Calculated properties

When a free-standing (001) film of 6 cation layers cut from monoclinic (P21/c) HfO2 (2×1 cell, bare, doped with 1 Al for Hf and 1 interstitial H per 53 Å² cell, dopants in the second cation layer) is calculated with r2SCAN on r2SCAN+rVV10 geometries (remark: not checked against measurements), the E_sol (from α-Al2O3 and H2O, releasing m-HfO2) is 0.563 eV per Al and the doping-induced change in the vacuum level difference (dopant-side surface minus opposite surface) is -0.26 eV.